DFT results

When the (100) surface of β-NbON (top layer O, then Nb, from the bulk band edges) is calculated with HSE06, the E$_{vac}$ − E$_{CBM}$ is 5.02 eV.